DFT results

Formula; Space group; Functional; Reciprocal of the direction-averaged inverse hole effective mass [m_0]
NaLi₂AsBr₆; R-3; r2SCAN meta-GGA; 2.641